Computed values

## Ag impurity at the (10-13) symmetric tilt boundary with [1-210] tilt axis in hexagonal close-packed Ru, Ru substitutional site, 3.6 Å off the boundary plane, 1 solute/0.67 nm²
r2SCAN results
remark: this method missed its lab check
segregation energy relative to a substitutional site in bulk Ru (negative = favorable segregation): -0.16 eV

## Cr at the coincidence interface of Ru(0001) with Ta-terminated WC-type TaN(0001), substituting on the most compressed Ru site, one solute atom per 1.01 nm², matched at 16:13 surface cells, rotated by 13.9°, TaN strained by 2.2% and 2.2%
r2SCAN results
remark: not checked against measurements; an idealized interface, with no sites tried inside the TaN
segregation energy relative to a substitutional site in bulk Ru (negative = favorable segregation): -0.07 eV